Calculated properties

Crystal & Space group & Theory & Result \\
\hline
LiW3O9 & No. 164 & DFT-r2SCAN & root-mean-square Fermi velocity 7.99 10⁵ m/s \\
Ca2Pd2Be & Immm & DFT-r2SCAN & root-mean-square Fermi velocity 6.63 10⁵ m/s \\
NiBi2 & No. 12 & DFT-r2SCAN & root-mean-square Fermi velocity 5.78 10⁵ m/s; ratio of the middle to the lowest plasma frequency 1.2 \\
TaNbS & No. 129 & DFT-r2SCAN & root-mean-square Fermi velocity 3.48 10⁵ m/s \\
Sr6AgInN2 & P-6m2 & DFT-r2SCAN & root-mean-square Fermi velocity 2.41 10⁵ m/s \\
Nb5Ge2B & No. 140 & DFT-r2SCAN & root-mean-square Fermi velocity 3.67 10⁵ m/s \\
antiperovskite Ni3PdN & - & DFT-r2SCAN & root-mean-square Fermi velocity 2.60 10⁵ m/s; excess of the majority spin's squared plasma frequency over the minority's 3.0 eV² \\
rhodplumsite (Rh3Pb2S2) & - & DFT-r2SCAN & root-mean-square Fermi velocity 3.34 10⁵ m/s; ratio of the middle to the lowest plasma frequency 1.1 \\